Simulation summary

## hydroxylated α-cristobalite SiO2(101) (single silanols, 4.9 OH/nm²), loss peak (mostly the C-H stretch of CH bonded to two C and Hf) in the infrared difference spectrum (after less before, reacting groups only, field normal to the surface, 20 cm-1 line width) of the step O-Hf(C5H5)(NMe2)2* → O-HfH(C5H5)(NMe2)* + MeN=CH2 (earlier: HfCp(NMe2)3 binds at O-H and loses NMe2 as HNMe2), 1.6 nm² cell
r²SCAN+rVV10 results
remark: such values missed their lab check in r2SCAN+rVV10; the product may have lower forms
harmonic frequency: 3232 cm^-1